Calculations on ZrW3S5Te3 [P3m1] with HSE06+D3(BJ) yield a theoretical bandgap energy of 0.00 eV.
With r2SCAN+rVV10, we obtain for HgMoF6 [P63/mmc] (remark: doubtful: it includes the strain energy of another functional's geometry) an energy difference ΔE with respect to the R-3 phase of 1.94 meV per atom.
Calculations on CaCu2As2 [P4/nmm] with WC+SOC yield a density of states within about 0.2 eV of the Fermi energy of 0.290 states/eV per atom.
Calculations on Ta6FeAlGa [P-6] (uniaxial [0001] strain of +1%, laterally clamped) with PET-MAD-S 1.6 (machine-learned potential) yield a strain energy per atom of 0.964 meV per atom and a uniaxial stress σ (positive in tension) of 1.981 GPa.